Calculated properties

Formula & System & Theory & Remark & Activation barrier from the separately adsorbed reactants [eV] \\
\hline
reaction Ru(C2H5)Cp(CO)2* + O* → Ru(C2H4)Cp(CO)2* + OH* on Ru(0001) precovered with 5.0 O per nm² & slab cell with a surface area of 1.59 nm² & rev-vdW-DF2 & this method missed its lab check on clean surfaces' barriers & 1.59 \\
the reaction CH2CC* + O* → CHCC* + OH* on Mo(111) & - & RPBE//rev-vdW-DF2 & - & 1.19 \\